Simulation summary

[rev-vdW-DF2] Si(001)-(2×1):H surface (termination intact outside the sites involved), band of the rock of SiH2 bonded to Ge and Si (mixed with the rock of SiH3 bonded to Si; motion of the slab's own bonds; one mode per cell) at the reacting site after the step Si2H6(g) → Si2H5* + H* (at the two atoms of one dimer (bare Si and bare Ge)), lateral cell size 2.4 nm² (remark: the product may have lower forms; less sure, as it couples to atoms that were held): wave number (harmonic) = 324 cm^-1